Simulation summary

YAu5 [Cm]
functional: DFT-r2SCAN
resistivity–mean free path product along the worst axis: 20.5 ×10⁻¹⁶ Ω m²

Ce2Zn5Pb [No. 63]
functional: DFT-r2SCAN
magnetic moment: 0.27 Bohr magnetons per atom

TaNiP [No. 62]
functional: DFT-r2SCAN
tantalum 5d density of states at the Fermi energy per eV per tantalum atom: 0.20
nickel 3d density of states at the Fermi energy per eV per nickel atom: 0.13
phosphorus 3p density of states at the Fermi energy per eV per phosphorus atom: 0.043

PdRhIrS4 [No. 74]
functional: DFT-r2SCAN
CIE L*: 70
CIE a*: 2
b*: -4
C* value in CIELAB color space: 5